Computed values

| Compound | Space group | System | Functional | Remark | Result |
|---|---|---|---|---|---|
| BaSrHf2O6 | P4/mmm | -1% strain applied along the [110] axis | r2SCAN | - | total energy per atom referenced to zero strain 1.239 meV atom⁻¹; axial stress under uniaxial loading (tensile positive) -2.658 GPa |
| Ti2GeO6 | C222 | -1.2% strain applied along the [100] axis | PBEsol | - | total energy per atom referenced to zero strain 0.491 meV atom⁻¹; axial stress under uniaxial loading (tensile positive) -0.607 GPa |
| CdMnSSe | Cm | biaxially strained by -1% in the (001) plane | SevenNet-0 (machine-learned potential) | - | total energy per atom referenced to zero strain 0.844 meV atom⁻¹; average in-plane normal stress (+ tensile, − compressive) -0.519 GPa |
| GaAlN2 | P4/mmm | biaxially strained by +1.6% in the (001) plane | PBEsol | - | total energy per atom referenced to zero strain 5.484 meV atom⁻¹; average in-plane normal stress (+ tensile, − compressive) 6.022 GPa |
| Ru3Rh2Al5 | P4/mmm | biaxially strained by -2% in the (100) plane | PBE | doubtful: it includes the strain energy of another functional's geometry | total energy per atom referenced to zero strain 26.51 meV atom⁻¹ |
| K2SnTe3 | Cmce | biaxially strained by -1.5% in the (010) plane | PBE | - | total energy per atom referenced to zero strain 2.014 meV atom⁻¹; average in-plane normal stress (+ tensile, − compressive) -0.517 GPa |
| BaAg2GeS4 | I-42m | +1% biaxial strain in the (001) plane | PET-OMat-S+D3(BJ) (machine-learned potential) | - | total energy per atom referenced to zero strain 1.348 meV atom⁻¹; average in-plane normal stress (+ tensile, − compressive) 0.935 GPa |
| NaCl-type zirconium monoarsenide | - | biaxially strained by +1.5% in the (001) plane | PET-OMAD-S (machine-learned potential) | - | total energy per atom referenced to zero strain 8.391 meV atom⁻¹; average in-plane normal stress (+ tensile, − compressive) 4.361 GPa |
| RuIn3 | P42/mnm | biaxially strained by +2.4% in the (001) plane | PBEsol | - | total energy per atom referenced to zero strain 10.02 meV atom⁻¹; average in-plane normal stress (+ tensile, − compressive) 3.202 GPa |
| SrFeCO2 | P4/mmm | +0.75% uniaxial strain along [001] | CHGNet 0.3.0 (machine-learned potential) | - | total energy per atom referenced to zero strain 0.523 meV atom⁻¹; axial stress under uniaxial loading (tensile positive) 1.720 GPa |
| HfZr3Se8 | P-3m1 | biaxially strained by +1.6% in the (0001) plane | PET-OMat-S+D3(BJ) (machine-learned potential) | - | total energy per atom referenced to zero strain 5.109 meV atom⁻¹; average in-plane normal stress (+ tensile, − compressive) 2.028 GPa |
| In2AlP2Sb | Imm2 | (100) plane strained biaxially by +1.5%, remaining dimensions unchanged | PET-OMAD-S (machine-learned potential) | - | total energy per atom referenced to zero strain 5.237 meV atom⁻¹; average in-plane normal stress (+ tensile, − compressive) 2.028 GPa |